When monoclinic manganese gallium germanide (Mn16GaGe) in #12 is calculated with PBEsol, the frequency of the lowest Γ-point optical mode (negative values denote imaginary frequencies) is 79.00 cm-1.

When SnGe3STeSe2 in Pm (Pm order with 62% unlike pairs) is calculated with PBEsol, the volume per atom is 23.5 Å3/atom.

When rhombohedral sodium yttrium silver chloride (NaYAg2Cl6) in #146 (at 6 GPa) is calculated with r2SCAN, the CBM effective mass is 0.46 mₑ.

When trigonal calcium manganese antimonide (CaMn2Sb2) in #164 (+2% isotropic strain within the (0001) plane) is calculated with r2SCAN (remark: not the ground state), the theoretical energy gap is 0.00 eV.